Calculations on CuNiLa$_2$Ge$_4$ (Amm2, #38) with mBEEF yield a density of states N(E) averaged over approximately E$_F$ ± 0.2 eV of 0.329 states/eV per atom.

Calculations on Zr3AlN (Cmcm) (+1.6% biaxial strain in the (010) plane, other dimensions held) with r²SCAN yield a density of states N(E) averaged over approximately E$_F$ ± 0.2 eV of 0.513 states/eV per atom, an E$_{strained}$ − E$_{unstrained}$ of 9.667 meV/atom and an average in-plane stress (tensile positive) of 5.410 GPa.